At the RPBE level, W diffusion along the Σ11 [1-10] symmetric tilt boundary with a (113) boundary plane in fcc Rh (remark: the same calculation in r2SCAN missed its lab check) shows a segregation energy from its most stable site in bulk Rh (negative if bound) of 0.00 eV.